| Compound | Space group | Case | Functional | Result |
|---|---|---|---|---|
| scandium aluminum nitride ScAlN₂ | P4/mmm | +1.6% biaxial strain in the (110) plane | DFT (PBE) | lowest optical-branch frequency at the BZ center (negative for an imaginary mode) -63.42 cm-1 |
| magnesium tin oxide Mg₆SnO₇ | R3̄m | - | DFT (PBEsol) | ρ 4.385 g cm⁻³; mean distance to the closest neighbouring atom 2.143 angstrom; cell parameter a 3.031 angstrom; cell parameter along the c axis 53.78 angstrom; average distance from the Sn site to its 6 nearest neighbors 2.485 angstrom |
| copper tantalum oxide CuTa₃O₈ | Pmmn | - | HSEsol | calculated energy gap 1.78 eV |
| intermetallic Co₂Ni | I4/mcm | - | DFT (PBEsol) | total magnetic moment per atom 1.40 Bohr magnetons per atom |